At the r²SCAN level, Lu4CO3 in Pm-3m shows a density of states within about 0.4 eV of the Fermi level of 0.246 states/eV per atom.
At the GGA-PBEsol level, the Fe-Co-Ni compound Fe2Co3Ni4 in C2/m shows a lattice constant a of 10.55 Å, a lattice constant b of 3.446 Å and a lattice constant c of 5.516 Å.
At the rVV10 level, the I(Se) defect (next to 3 Sb) in ordered GeSb2Se1.5Te2.5 in Cm (1/9 substitution) shows a substitution energy of 0.07 eV.
At the PBEsol+DMFT level, the Mn-Fe-Ni compound Mn3FeNi12 in Cmmm shows a largest lasting moment of a d shell in the paramagnet of 3.467 μB and a largest instantaneous moment of a d shell of 3.641 μB.
According to TM, a (0 1 0)-oriented surface of FeN2 (iron nitride) in Pnnm (film thickness 9.1 Å) (remark: doubtful: it includes the strain energy of another functional's geometry) has a surface energy of 1.86 J/m2.
At the GGA-PBEsol level, CaMg2PBi in P3m1 shows a lowest optical phonon at the zone centre (negative if imaginary) of 101.8 cm⁻¹.
According to HSE06, the Sn(In) defect in Hf6In2S (hafnium indium sulfide) in Fm-3m (1/8 substitution) (remark: doubtful: it includes the strain energy of another functional's geometry) has a substitution energy of -0.09 eV.
According to MACE-MPA-0 (machine-learned potential), a (1 1 0)-oriented surface of Zr-V-Ru compound Zr5VRu4 in P4/mmm (film thickness 6.8 Å) has a surface energy of 1.85 J/m2.
At the GGA-PBEsol level, ordered Mg0.25Cd0.25Hg0.5S in I-42m shows a computed band gap of 0.69 eV.
At the HISS level, Na2H6N4C4O5F in Cm (closely spaced dopants) (remark: doubtful: it includes the strain energy of another functional's geometry) shows an interaction energy of the pair (negative for attraction) of -1.378 eV.
At the GGA-PBEsol level, a neutral Pd vacancy (12-fold site) in SrPd3P in C2/m (30-atom cell, from the pure elements) shows a formation energy of 1.50 eV.
According to r²SCAN, the neutral V(Se) defect in Rb5RhSeO2 in P4/mmm (36 atoms per supercell) has a net spin moment of the cell of 8.001 μB and a largest spin moment on one atom of 1.394 μB.
At the r²SCAN level, a (1 1 1)-oriented surface of Cs2WBr6 (cesium tungsten bromide) in Fm-3m (film thickness 18.3 Å) shows a work function of 4.09 eV.
According to LDA, AgCo2GaF8 (silver cobalt gallium fluoride) in Cmmm (remark: not the ground state) has a largest spin moment on one atom of 2.565 μB.
At the PET-OMAD-S (machine-learned potential) level, the neutral V(La) defect (site 1 of 2) in Ca-La-In compound CaLa3In12 in P4/mmm (32-atom host supercell, chemical potentials taken from the elemental phases) shows a formation energy of 2.40 eV.
At the HSE06 level, a (1 0 0)-oriented surface of Fe8Al2Si (iron aluminum silicide) in C2/m (film thickness 10.0 Å) shows a net magnetic moment of 1.99 μB/atom.
At the HSE06 level, Y substituting for Ba in BaLaF5 in C2/c (1 in 6) (remark: doubtful: it includes the strain energy of another functional's geometry) shows a substitution energy of 3.19 eV.
At the vdW-DF-cx level, the Sb(S) defect (site 3 of 3) in Ca6S5 (calcium sulfide) in C2/m (1/15 substitution) (remark: doubtful: it includes the strain energy of another functional's geometry) shows a substitution energy of 3.17 eV.
According to HSE06, the (100) surface of CdHg2SeTe2 in Cmc21 (6.7 Å film) (remark: doubtful: it includes the strain energy of another functional's geometry) has a surface energy of 0.12 J/m2.
According to HSE06, a (11-20)-oriented surface of CaZnPH in R-3m (film thickness 9.9 Å) has an ionization energy of 4.46 eV.
At the r2SCAN+rVV10 level, TaMoS3Te in Imm2 shows a density of states within about 0.4 eV of the Fermi level of 0.304 states/eV per atom.
According to MACE-MPA-0 (machine-learned potential), the (100) surface of Ag5Cu3 in I4mm (3.9 Å film) has a surface energy of 0.89 J/m2.
At the MACE-MPA-0+D3(BJ) (machine-learned potential) level, a two-dimensional (2D) nanosheet of ordered SnS1.5Se0.5 in Cm (2-layer slab) shows a cleavage energy of 0.37 J/m2.
At the r²SCAN level, a (110) slab of Ti-Mo-Al compound Ti2MoAl (about 14 Å thick, with tungsten in place of the outermost titanium) shows a work function of 5.00 eV.